Within SCAN, CaSc2O4 (Pnma) is found to have a formation energy of -3.73 eV/atom.

PrMnO4 (I41/amd) was studied in r2SCAN, where its formation energy equals -2.58 eV/atom.

ErMn2Ge2 (I4/mmm) was studied in r2SCAN, where its formation energy equals -0.56 eV/atom.

Ca4AsBr5 (C2/m) was studied in r2SCAN, where its formation energy equals -2.13 eV/atom.

ZrTi2C2 (R-3m) was studied in r2SCAN, where its formation energy equals -0.80 eV/atom.

ZnTiNb2O8 (P2) was studied in r²SCAN+rVV10, where its formation energy equals -2.85 eV/atom.

Within rev-vdW-DF2, α-SnS (Pnma) is found to have a formation energy of -0.54 eV/atom. As measured, SnS (Pnma) has a formation enthalpy of -100 kJ/mol (298 K).

SrLaAu3 (Cmcm) was studied in r2SCAN, where its formation energy equals -0.81 eV/atom.